Computed values

amorphous-phase InGaZnO4, O atom (bonded to 1 In and 3 Zn; 3.89 Å from the defect) at interstitial H (charge -1; as a hydroxyl; nearest metals Zn at 2.5 Å, Zn at 2.5 Å, Ga at 2.7 Å, In at 2.9 Å and Ga at 3.0 Å) by HSE06 on r2SCAN geometries (remark: such values missed their lab check; a learned potential made the glass; it may ionize in a larger cell; metals trap two of the electrons, and in HSE06 such forms are almost never as stable as charge +1) => C_Q(¹⁷O) -2.43 MHz